{"compound": "tetragonal Li2O", "space_group": "P42/mnm, tetragonal", "system": "-1.2% biaxial strain in the (110) plane", "measured": "unstrained Li2O (Fm-3m): band gap 8.0 eV (single crystal)", "method": "PBE0", "calculated E_gap [eV]": 5.88}
{"compound": "NbW", "space_group": "Fd-3m", "method": "DFT-LDA", "lowest optical-branch frequency at the BZ center (negative for an imaginary mode) [1/cm]": 174.9}
{"compound": "Na2TlNbO4", "space_group": "I-42m", "system": "-3% biaxial strain in the (001) plane", "method": "GAM", "volume per atom [Å³/atom]": 18.0}
{"compound": "trigonal PbZn3SSe3", "space_group": "P3m1, trigonal", "system": "on the lattice of CdZn3SSe3", "method": "r2SCAN meta-GGA", "remark": "without LO-TO splitting", "maximum zone-center phonon frequency (no LO-TO splitting) [1/cm]": 330}